Simulation summary

| crystal | case | theory | remark | result |
|---|---|---|---|---|
| gas-phase reaction GaH3(NHMe2) → GaH3 + HNMe2 | - | PBE0-D3(BJ) | this method missed its lab check | reaction enthalpy for bond cleavage at 298 K 103.8 kJ mol⁻¹; ΔS_rxn at 298 K and 1 bar 143 J/(mol K) |
| gaseous Al(OEt)2 | name: diethoxoaluminium | ωB97M-V//ωB97X-D3(BJ) | - | Al 3s AO contribution to the ionized MO (vertical ionization) 48 %; Al 3p AO contribution to the ionized MO (vertical ionization) 26 %; O 2p AO contribution to the ionized MO (vertical ionization) 14 %; proportion of the orbital vacated on vertical ionisation lying outside the occupied shells of the free atoms 6 %; root-mean-square radius of the orbital emptied on vertical ionisation 1.7 Å |